Within PET-OMAD-S (machine-learned potential), the (10-10) face of InAl2C in P63/mmc (8.1 Å thin film) is found to have a surface energy of 1.07 J/m2.

Within r²SCAN+SOC, ScPd4Au5 in P-1 (remark: doubtful: it includes the strain energy of another functional's geometry) is found to have a formation energy of -0.42 eV/atom.

Within PET-OMat-S (machine-learned potential), Mn2ZnC in R-3m is found to have a lowest optical phonon at the zone centre (negative if imaginary) of 119.4 cm⁻¹.

Within MACE-MPA-0 (machine-learned potential), Y2NBi in P4/nmm is found to have an elastic constant C44 of 22.05 GPa and a Poisson's ratio (Hill average) of 0.316.

Within optB86b-vdW, the (010) face of Ag3GaAl2 in Pmmn (17.5 Å thin film) is found to have a calculated band gap of 0.00 eV.

Within DFT-LDA, In(Sn) (site 1 of 2) in ZrSn3Se8 in P2/m (site fraction 1/9) is found to have a density of states within about 0.4 eV of the Fermi level of 0.425 states/eV per atom.

Within r2SCAN meta-GGA, Ir(Rh)× (next to 2 Ir and 10 Rh) in IrRh8 in I4/mmm (27-atom host supercell) is found to have a mean outward shift of the defect site's first shell of neighbours of -0.006 Å and a largest shift of a host atom of 0.010 Å.

The (100) surface of SrCuAsF in P4/nmm (10.2 Å film) was studied in MS1, where its work function equals 3.42 eV.